DFT results

Calculations on SrScO(BO3) (Pnma, No. 62) with r²SCAN yield a net spin moment of 0.00 Bohr magnetons per atom.

Calculations on MgRhP (P-62m) with r²SCAN yield a rigidity modulus of 70 GPa and a Young's modulus of 181 GPa.